Simulation summary

According to DFT-r2SCAN, Li2ScMg15Ge9 (lithium scandium magnesium germanide) (space group F222) has an energy of formation of -0.37 eV per atom. According to DFT-r2SCAN, the (331) surface of In2Sn2O7 (indium tin oxide) (space group Fd-3m) has a surface energy of 1.24 J/m². According to r2SCAN+rVV10, KNaBiS2 (potassium sodium bismuth sulfide) (space group Pc) has a net moment of 0.00 μB per atom. According to r2SCAN+rVV10, MgIn9 intermetallic (space group P4/mmm) has an energy of formation of -0.03 eV per atom. According to DFT-r2SCAN, Zr4Tl2C3 (space group P-3m1) has a net moment of 0.00 μB per atom. According to DFT-r2SCAN, TmMg2 (space group Cmcm) (remark: 4f moments left out; the magnetic order is undecided) has a largest atomic moment of 0.24 μB, a magnetisation of 0.05 T, a size of the spin polarisation at Fermi level of 31 % and a lead of parallel spins over the best other order of 2.3 meV per magnetic atom. At the r2SCAN+rVV10 level, BaPb4Bi5Cu5O10Se5 (space group P4/n) shows a computed band gap of 0.41 eV. According to DFT-r2SCAN, Al9O12(AsO4) (space group P3) has a volume of 10.1 Å³ per atom. According to DFT-r2SCAN, a neutral Si vacancy defect (Vac_Si) in SiAsH (space group P3m1) has a change of the net moment by a vacancy of 0.00 μB. At the DFT-r2SCAN level, BaIrSi3 (barium iridium silicide) (space group I4mm) shows a bulk modulus of 105 GPa. At the r2SCAN+rVV10 level, Li4AgI5 (space group Pna21) shows a shear modulus of 5 GPa and a Young's modulus of 14 GPa. At the r2SCAN with spin-orbit coupling level, Ag15BiAl16Te8S24 (space group P1) shows a spin splitting at the valence edge in r2SCAN of 7 meV, a linear coefficient of the valence edge's spin splitting in r2SCAN of 0.08 eV Å, a share of Rashba's pattern in the valence edge's spins in r2SCAN of 13 %, a share of the valence edge's spins on one axis in r2SCAN of 73 % and an overall share of the valence edge's spins on one axis in r2SCAN of 73 %. At the DFT-r2SCAN level, CaSn2Te3 (calcium tin telluride) (space group P4/mmm) shows an energy of formation of -0.81 eV per atom. At the r2SCAN+rVV10 level, In10Ga4Se21 (indium gallium selenide) (space group P31c) shows a density of 5.40 g/cm³ and an energy above competing phases of 20 meV/atom. At the DFT-r2SCAN level, the (102) surface of LiAlTe2 (space group I-42d) shows a surface energy of 0.42 J/m². At the DFT-r2SCAN level, Ta8SeS (space group C2/m) shows an energy of formation of -0.36 eV per atom. According to DFT-HSE06, In4SbAs3 (space group Pmn2_1) has a net moment of 0.00 μB per atom. At the DFT-r2SCAN level, the (10-10) surface of Co3Ga intermetallic (space group P6_3/mmc) (remark: on (10−10), next to Co) shows a barrier to splitting adsorbed NH3 in r2SCAN of 1.35 eV, a barrier to splitting gaseous NH3 in r2SCAN of 0.73 eV, an energy of NH3's fragments side by side in r2SCAN of 0.11 eV and a transition-state energy for splitting NH3 in r2SCAN of 0.73 eV. At the r2SCAN+U+rVV10 level, wolframite-type NiMoO4 (space group P2/c) shows a volume of 10.5 Å³ per atom. At the DFT-r2SCAN level, Sc2TaC2Br (space group R-3m) shows a volume of 16.1 Å³ per atom. At the DFT-r2SCAN level, Y2O2(O2) (space group C2/m) (element: O) shows a mean screening shift of O 1s of 1.77 eV. According to DFT-HSE06, HfOSe (space group P4/nmm) has a computed least direct gap of 1.68 eV and a computed band gap with spin-orbit coupling of 1.45 eV. At the DFT-r2SCAN level, TaW2Co2NiB3 (space group P2_1/c) shows a net moment of 0.00 μB per atom. According to RPBE, the (01-12) surface of Rh2Te3 (space group R-3c) (slab: large) has an adsorption energy of Cl by RPBE of -0.05 eV, an adsorption energy of F by RPBE of 0.64 eV and an adsorption energy of Cl less that of F by RPBE of -0.69 eV. According to DFT-r2SCAN, Li3Cu(C6H4O3N)4·4H2O (space group P1) has an electronic permittivity by r2SCAN of 2.88. At the DFT-HSE06 level, RbGaPo2 (space group I4/mcm) shows a computed band gap of 1.13 eV. At the r2SCAN+rVV10 level, Cs6NbSb3 (space group P21/m) shows a net moment of 0.00 μB per atom. At the DFT-r2SCAN level, the (0001) surface of Ti4Ta2Ga3C4 (titanium tantalum gallium carbide) (space group P-6m2) shows a work function of 4.18 eV. At the DFT-r2SCAN level, Hf2Ta2GaC3 (hafnium tantalum gallium carbide) (space group R-3m) shows a bulk modulus of 213 GPa. At the DFT-r2SCAN level, KZr3O2N2 (space group P-3m1) shows an energy of formation of -2.30 eV per atom. At the r2SCAN+rVV10 level, Ba2PtGe3 (barium platinum germanide) (space group P-62m) (NM calculation) shows a density of 7.15 g/cm³, a cohesive energy of 4.48 eV/atom and a states at Fermi level of 0.293 per eV per atom. According to DFT-HSE06, Pb2InTe2Br (space group Cmcm) has a computed least direct gap of 0.26 eV.